First-principles data

| Formula | Space group | System | Functional | Remark | Result |
|---|---|---|---|---|---|
| rutile-structured TiO₂ | - | (110) film strained 25% of the way to the lattice of MoO2, space group Imma, the ideal rutile cell's axes a ≤ b | DFT-LDA | the same calculation in r2SCAN+rVV10 missed its lab check; r2SCAN+rVV10 missed a lab check of how strain shifts anatase's soft mode; undoped rutile TiO2 comes out much too soft | frequency of the a-polarised soft phonon 105 cm⁻¹; soft TO mode frequency for E ∥ b 105 cm⁻¹; c-axis soft-mode frequency 100 cm⁻¹; a-axis soft-mode contribution normalized to the a-axis ionic dielectric constant 0.15; relative contribution of the soft mode to the lattice dielectric constant along b 0.15; c-axis soft-mode contribution normalized to the c-axis ionic dielectric constant 0.27 |
| amorphous phase of InGaZnO₄ (3 K/ps quench) | - | O atom (neighbours Ga at 1.81 Å (which has 4 O), Zn at 2.01 Å (4 O), In at 2.13 Å (5 O); 2.88 Å from the defect) at an O vacancy (charge 0; the missing O was bonded to 1 In and 2 Ga; nearest metals Ga at 1.5 Å, Ga at 1.7 Å, In at 2.4 Å, In at 3.2 Å and Ga at 3.6 Å) | r2SCAN meta-GGA | not checked against measurements; a learned potential made the glass; with the core hole its sign may differ | initial-state chemical shift of the O 1s binding energy from its mean in the defect-free film -0.09 eV; O 1s binding energy shift without final-state effects, relative to the same atom in the absence of the defect 0.24 eV |
| reaction MgF(OH)⁺(g) → Mg(OH)(g) + F⁺(g) | - | - | ωB97M-V//ωB97X-D3(BJ) | not checked against measurements | reaction energy for dissociation at 0 K 12.68 eV |
| silicon (Si) | - | Rh_Si center | r2SCAN meta-GGA | the spin is unsure | unpaired-electron count n_unp at a net charge of +1 0.0; unpaired-electron count n_unp at a net charge of 0 1; unpaired-electron count n_unp at a net charge of -1 0.0; m_loc(Rh), q = 0, PAW-sphere projection 0.21 μB |
| Int2 (Ga(OH)₂(H₂O)-SbH₂ + H₃PO₄, Ga–Sb cleavage, GaSb cluster model, aq.) | - | 3 further explicit waters, etchant at 1 mol/L, a path on which the metal first binds the new group; at this point: with the bond whole and a new group other than water on the metal | B3LYP-D4/C-PCM | - | Ga–Sb_LG distance (LG: leaving group) 2.659 Å |
| non-crystalline In–Ga–Zn oxide with [In]:[Ga]:[Zn] = 3:1:1 | - | In atom (bonded to 6 O; to 5 O without the defect; 3.85 Å from the defect) at interstitial H (charge -1; as H on metal; nearest metals Zn at 1.7 Å, In at 1.9 Å, In at 3.0 Å, In at 3.3 Å and Ga at 3.4 Å) | r2SCAN meta-GGA | not checked against measurements; a learned potential made the glass; usually not the lowest form at this charge; without the cell's charged background, about 0.2 eV higher per unit of positive charge; with the core hole its sign may differ | initial-state chemical shift of the In 1s binding energy from its mean in the defect-free film -0.24 eV; In 1s binding energy shift without final-state effects, relative to the same atom in the absence of the defect -0.07 eV |
| trigonal Ni₂Al₃ | P3̄m1 | Ru_Al center, Al 1a site | DFT (PBEsol) | not checked against measurements; it's magnetic in only some functionals | relative formation energy of Ru (most stable site = 0) under extreme Ni-rich conditions, at which a native defect forms at no energy cost 3.32 eV; relative formation energy of Ru (most stable site = 0) under extreme Al-rich conditions, at which a native defect forms at no energy cost 4.08 eV; relative formation energy of Ru (most stable site = 0) at chemical potentials midway between the two limits 3.62 eV |
| non-crystalline In–Ga–Zn oxide with [In]:[Ga]:[Zn] = 3:2:1 | - | O atom (bonded to 2 In and 1 Ga; 2.69 Å from the defect) at an O vacancy (charge +2; the missing O was bonded to 2 In, 1 Ga and 1 Zn; nearest metals Zn at 2.5 Å, In at 2.8 Å, Ga at 2.8 Å, In at 3.3 Å and In at 3.5 Å) | LAK on r2SCAN geometries | such values missed their lab check; a learned potential made the glass; includes a lasting rearrangement of the glass; the sign means little, as η is near 1 | ¹⁷O C_Q -2.44 MHz |
| aqueous equilibrium [GeCl2(OH)2(H2O)] + Cl⁻ + H⁺ ⇌ [GeCl3(OH)] + 2 H2O | - | - | PBE0-D3(BJ)/SMD//B3LYP-D4 with no outer waters and a literature proton hydration energy | not checked against measurements, and ωB97M-V/SMD's mean absolute error on binding constants is 8.1 log units | log K at 25 °C 8.1 |
| hydroxylated monoclinic HfO2(-111), with 2.3 terminal OH and 2.3 bridging OH per nm² | - | surface O atom (bonded to 3 Hf, and to Ru of the adsorbate; 1.6 Å below the adsorbate-free surface's top heavy atom) beside the adsorbed product of the step O-H* + Ru(EtCp)(dmpd) → O-Ru(EtCp)* + Hdmpd (dmpd = 2,4-dimethylpentadienyl), coverage 0.76 per nm² | r2SCAN+rVV10 | the product may have lower forms | minimum O–Hf bond length 2.11 Å; longest O–Hf bond 2.16 Å; bond length between surface O and adsorbate Ru 2.26 Å |
| O segregated to the coincidence interface between Cu(111) and Ti(0001) | - | substituting on the most open Cu site, one solute atom per 0.66 nm², matched at 4:3 surface cells, rotated by 30°, Ti strained by -0.6% and -0.6% | r2SCAN meta-GGA | not checked against measurements; an idealized interface, with no sites tried inside the Ti; the solute relaxes over 1 Å off that site | segregation energy relative to an interstitial site in bulk Cu (negative = favorable segregation) -3.53 eV |
| missing oxygen atom in amorphous In-Ga oxide with an In-to-Ga atomic ratio of 1:2 | - | E_F − E_CBM = 0, Δμ = 0 with respect to ½O₂ | DD-PBE0 | a learned potential made the glass; not checked against measurements | sample-to-sample standard deviation of E_form at the most favourable site, charge state +2 0.26 eV; sample-to-sample standard deviation of E_form at the most favourable site, charge state 0 0.18 eV |
| wurtzite AlN | P63mc | Gd on Al's site | HSE06 hybrid DFT | the host's gap may be too narrow; 4f levels left out | (0/+) level relative to the valence band maximum 0.23 eV; (0/+) level's depth below the conduction band minimum 5.36 eV |
| SiF₂ adsorbate on dimerized Si₀.₅Ge₀.₅(100), 2×1 reconstruction, every dimer atom carrying exactly one H | - | coverage 0.82 per nm², reacted: its Si on 1 Ge and 1 Si, inserted into a surface bond, and in the surface 1 Ge-Si bond opened | ωB97M-V//r2SCAN+rVV10 | not checked against measurements; one random arrangement of the alloy; other products may be lower | reactive adsorption energy from the gas (negative if exothermic) -1.64 eV |
| orthorhombic titanium disilicide (TiSi₂) | Fddd | Pᵢ center, another low site, P takes a site of Si and pushes that atom out, P next to 3 Si and 4 Ti, host Si displaced off the lattice sites, 0.44 Å from the nearest ideal Si site | r2SCAN+rVV10 on rescaled r2SCAN geometries | not checked against measurements; a lower, broken-up form of the interstitial isn't counted | relative energy (above r2SCAN's most stable site, which has P next to 4 Si and 4 Ti, host Si displaced off the lattice sites; without zero-point energy) 0.03 eV |
| AlMe2Cl adsorbed on TiN(111), with a full layer of O in the places of the next N | - | 1.08 intact molecules per nm² | r2SCAN+rVV10 | partly dissociated, with a bond stretched by over 18%; an idealized termination; a bond of the surface opens | q_ads (Bader, net) 0.24 e; ΔΦ -0.59 eV |
| Cu_i in amorphous La₂Si₂O₇ | - | E_F at midgap | DD-PBE0 on r2SCAN geometries | not checked against measurements; a learned potential made the glass | q of the most stable charge state 1 e |
| the reaction HI* → H* + I* on Si-terminated IrSi(011) (axes b < a < c) | - | - | RPBE//rev-vdW-DF2 | the saddle is mainly another motion than the bond's breaking; the reactant is unbound in this method, so this means little | forward barrier E_a,fwd, referenced to the adsorbed reactant 0.07 eV |
| an isolated pair of neutral Cs and Os atoms | - | lowest electronic state found, classical scattering by the repulsive part of the potential, by centre-of-mass energy | scalar-relativistic CCSD(T) | not checked against measurements; less sure, as one determinant describes the pair poorly | momentum transfer cross-section σ_mt at a collision energy of 300 eV 3.84 Å²; momentum transfer cross-section σ_mt at a collision energy of 1000 eV 2.23 Å²; momentum transfer cross-section σ_mt at a collision energy of 3000 eV 1.25 Å² |
| non-crystalline In–Ga–Zn oxide with [In]:[Ga]:[Zn] = 2:2:1 | - | H atom (neighbours Zn at 1.66 Å (which has 4 O), Ga at 1.92 Å (4 O); nearest O at 2.10 and 2.51 Å) with the most spin in its sphere at interstitial H (charge 0; as H on metal; nearest metals Zn at 1.7 Å, Ga at 1.9 Å, In at 2.9 Å, Ga at 3.1 Å and In at 3.1 Å) | LAK on r2SCAN geometries | a learned potential made the glass; the structure isn't a minimum in HSE06; this form is never the stable one in HSE06 | l = 0 component of the spin population in the atom's PAW augmentation sphere 0.163 electrons |
| non-crystalline In–Ga–Zn oxide with [In]:[Ga]:[Zn] = 2:1:1 | - | O atom (bonded to 3 In; 3.13 Å from the defect) at an O vacancy (charge +2; the missing O was bonded to 3 In and 1 Zn; nearest metals Zn at 2.1 Å, In at 2.2 Å, In at 2.8 Å, In at 2.9 Å and Ga at 3.1 Å) | r2SCAN meta-GGA | not checked against measurements; a learned potential made the glass; includes a lasting rearrangement of the glass; without the cell's charged background, about 0.2 eV higher per unit of positive charge; with the core hole its sign may differ | initial-state chemical shift of the O 1s binding energy from its mean in the defect-free film -0.19 eV; O 1s binding energy shift without final-state effects, relative to the same atom in the absence of the defect 0.07 eV |
| clean α-Al₂O₃(0001) surface | - | N atom (bonded to 2 C and Hf) of intact adsorbed Hf(NEtMe)4, surface coverage 0.73 nm⁻² | HSE06 ΔSCF on r2SCAN+rVV10 geometries | its lab check passed, but had no case like this | N 1s BE (vs. E_vac of the adsorbate-free surface, one-point calibration to experiment) 402.54 eV |
| non-crystalline In–Ga–Zn oxide with [In]:[Ga]:[Zn] = 3:1:2 | - | 24 Zn atoms, pristine, quenched model 5 | LAK on r2SCAN geometries | such values missed their lab check; a learned potential made the glass | average magnitude of the ⁶⁷Zn quadrupole coupling constant C_Q over all Zn atoms 19.8 MHz; mean absolute value of C_Q (e²qQ/h) for ⁶⁷Zn in the 20 ZnO4 polyhedra 21.3 MHz; mean absolute value of C_Q (e²qQ/h) for ⁶⁷Zn in the 3 ZnO5 polyhedra 11.6 MHz |
| gas-phase reaction Ir(C5Me5)(cod) + NH3 → Ir(NH2)(cod) + C5Me5H | - | cod: 1,5-cyclooctadiene | transition-state theory on PBE0-D3(BJ) | not checked against measurements; the saddle lies below the separated products; the functionals disagree widely; a species has a lower, rearranged form; the barrier from the reactants' complex may be much higher | log10 of the rate per molecule in s⁻¹ at a co-reactant partial pressure of 100 Pa and 200 °C -17.9; log10 of the rate per molecule in s⁻¹ at a co-reactant partial pressure of 100 Pa and 300 °C -14.5; log10 of the rate per molecule in s⁻¹ at a co-reactant partial pressure of 100 Pa and 400 °C -12.2 |